Computed values

With DFT (r2SCAN), we obtain for a Fe_Al center (site 3 of 4) in TiTaAl4 (Amm2) (1 in 24) a density of states within about 0.4 eV of the Fermi level of 0.388 states/eV per atom, a spin polarisation near the Fermi level of -3.70 %, a net spin moment of the cell of 2.098 μB and a largest spin moment on one atom of 2.589 μB.
Calculations on a neutral Cu_i center in TaWSSe3 (P3m1) (24-atom cell) with PBE+D3(BJ) yield a density of states within about 0.4 eV of the Fermi level of 0.279 states/eV per atom.
With DFT (PBE), we obtain for a neutral Pt_Si center in Pt2Si (I4/mmm) (24-atom cell) a density of states within about 0.4 eV of the Fermi level of 0.388 states/eV per atom.
Calculations on a neutral V_N center in MoN (P63/mmc) (32-atom cell) with DFT (PBEsol) yield a density of states within about 0.4 eV of the Fermi level of 0.429 states/eV per atom.
Calculations on a Sb_S center (next to 3 Ta) in MoTaS2Se2 (P3m1) (1 in 8) with r2SCAN+rVV10 yield a density of states within about 0.4 eV of the Fermi level of 0.333 states/eV per atom.
With LDA (VWN), we obtain for a sheet of HfTaSe4 (under -3% of biaxial strain in its plane) a density of states within about 0.4 eV of the Fermi level of 0.375 states/eV per atom.
Calculations on Ru2Si (Pnma) with DFT (PBEsol) yield a density of states within about 0.4 eV of the Fermi level of 0.770 states/eV per atom.
With DFT (PBEsol), we obtain for a neutral Ga_Al center (4-fold site) in Ga2Al2N3As (P3m1) (32-atom cell) a density of states within about 0.4 eV of the Fermi level of 0.167 states/eV per atom.
With PBE+U, we obtain for a neutral V_Cd center in CdO (Fm-3m) (32-atom cell) (remark: doubtful) a density of states within about 0.4 eV of the Fermi level of 0.328 states/eV per atom.
With DFT (r2SCAN), we obtain for TaNbC2 (C2/m) a density of states within about 0.4 eV of the Fermi level of 0.332 states/eV per atom.
Calculations on O substituting for N (site 2 of 4) in HfZr5N6 (P2/m) (1 in 12) with DFT (PBE) yield a density of states within about 0.4 eV of the Fermi level of 0.324 states/eV per atom.
With r2SCAN+rVV10, we obtain for a P_N center in ZrN (P63/mmc) (25% P) a density of states within about 0.4 eV of the Fermi level of 0.395 states/eV per atom.
With DFT (r2SCAN), we obtain for a N_C center in Zr2CS MAX phase (12.5% N) a density of states within about 0.4 eV of the Fermi level of 0.269 states/eV per atom.
With DFT (PBEsol), we obtain for ZrMn2 Laves phase a density of states within about 0.4 eV of the Fermi level of 1.277 states/eV per atom, a spin polarisation near the Fermi level of 12.76 % and a largest spin moment on one atom of 0.870 μB.
Calculations on a P_As center (site 1 of 4) in NbMo3As4 (Pm) (under -1% of biaxial strain in the (001) plane (on the ordered crystal's own axes), 1 in 16) with r2SCAN+D3(BJ)-ATM yield a density of states within about 0.4 eV of the Fermi level of 0.518 states/eV per atom.
With DFT (PBE), we obtain for Si3C2Ge (Pm) a density of states within about 0.4 eV of the Fermi level of 0.130 states/eV per atom.
With DFT (PBEsol), we obtain for D011 NiAl3 a density of states within about 0.4 eV of the Fermi level of 0.282 states/eV per atom.
With DFT (PBEsol), we obtain for WMoGeSi3 (P4mm) a density of states within about 0.4 eV of the Fermi level of 0.151 states/eV per atom.
Calculations on Li2Mg3As2S (P4/mmm) with RPBE yield a density of states within about 0.4 eV of the Fermi level of 0.180 states/eV per atom.
With PBE+D3, we obtain for a neutral V_C center (site 2 of 2) in GeSi5C2 (Pmm2) (32-atom cell) a density of states within about 0.4 eV of the Fermi level of 0.158 states/eV per atom.
With optB88-vdW, we obtain for HfZrTiSe6 (P3m1) (remark: doubtful) a density of states within about 0.4 eV of the Fermi level of 0.200 states/eV per atom.
Calculations on 4Hc-TaSe2 with DFT (r2SCAN) (remark: doubtful) yield a density of states within about 0.4 eV of the Fermi level of 0.613 states/eV per atom.
With vdW-DF-cx, we obtain for VFePd3Ni3 (P-4m2) a density of states within about 0.4 eV of the Fermi level of 0.985 states/eV per atom, a spin polarisation near the Fermi level of -14.20 % and a largest spin moment on one atom of 3.055 μB.
Calculations on As substituting for S (next to 3 Ta) in TaMoS4 (P-6m2) (under -1.2% of biaxial strain in the (0001) plane, 6.25% As) with DFT (LDA) yield a density of states within about 0.4 eV of the Fermi level of 0.372 states/eV per atom.
Calculations on a neutral Si vacancy (site 1 of 2) in PtPdSi2 (Pmn21) (32-atom cell) with DFT (PBE) yield a density of states within about 0.4 eV of the Fermi level of 0.262 states/eV per atom.
Calculations on Li2CuSn (F-43m) with DFT (LDA) yield a density of states within about 0.4 eV of the Fermi level of 0.242 states/eV per atom.
Calculations on a Pd_Ni center (site 4 of 4) in PtNi7 (C2/m) (3.57% Pd) with DFT (PBEsol) yield a density of states within about 0.4 eV of the Fermi level of 1.492 states/eV per atom, a spin polarisation near the Fermi level of -59.85 %, a net spin moment of the cell of 19.27 μB and a largest spin moment on one atom of 0.752 μB.
Calculations on a B_N center (next to 4 Nb and 2 Ta) in TaNbN2 (Imm2) (25% B) with DFT (r2SCAN) yield a density of states within about 0.4 eV of the Fermi level of 0.523 states/eV per atom.
Calculations on a N_C center in Zr3C2 (R-3c) (6.25% N) with DFT (r2SCAN) yield a density of states within about 0.4 eV of the Fermi level of 0.574 states/eV per atom.
Calculations on Cl substituting for O (next to 1 Fe and 1 Nb) in Ba2FeNbO6 (P4/mmm) (4.17% Cl) with DFT (PBEsol) (remark: not the ground state) yield a density of states within about 0.4 eV of the Fermi level of 0.211 states/eV per atom, a spin polarisation near the Fermi level of -57.24 %, a net spin moment of the cell of 15.07 μB and a largest spin moment on one atom of 3.357 μB.
With DFT (PBEsol), we obtain for an In_Si center (site 3 of 4) in Ba3SrSi8 (C2/m) (1 in 24) a density of states within about 0.4 eV of the Fermi level of 0.354 states/eV per atom.
With DFT (PBE), we obtain for a neutral V_Cu center in fcc Cu (27-atom cell) a density of states within about 0.4 eV of the Fermi level of 0.284 states/eV per atom.